First-principles data

TaNbMo2 (P4/mmm) by DFT-PBEsol => ΔH_f -0.16 eV/atom
β-SiC, +4.5% biaxial strain in the (110) plane by GLLB-SC => m_h* (harmonic average over directions) 0.537 m₀ [experimental value: unstrained SiC (3C, F-43m): hole mass 0.45 m_e]